| crystal | space group | case | method | P LVM energy (lowest of 3 modes, fixed host) [meV] | second-lowest of the three local vibrational mode energies of P (host atoms fixed) [meV] | energy of the highest of the three local vibrational modes of P in a frozen host lattice [meV] |
|---|---|---|---|---|---|---|
| ZrN | No. 225 | P bound to the Zr vacancy, nearest neighbors of P: 1 N | r2SCAN | 32 | 32 | 58 |